According to mBJ, Sc3AlN4 (P2/m) has a calculated minimum direct energy gap of 1.224 eV. At the r2SCAN+rVV10 level, CdZnCo$_{2}$La$_{2}$ (P$\bar{3}$m1) (remark: doubtful: a missing or small moment may come from starting with too little spin, or none) shows a cell volume per atom of 21.4 Å³ per atom.